r2SCAN+rVV10 gives Sc-doped polar orthorhombic ZrO2 (Pca2₁) with Sc on 6.25% of cation sites and charge-compensating vacancies on 1.56% of O sites ((111) film at +2% biaxial strain, one quasi-random Zr30Sc2O63 cell) a Born effective charge Z* of Sc (average) of 3.95 e, a Born effective charge Z* of Zr (average) of 5.34 e and a Born effective charge Z* of O (average) of -2.67 e.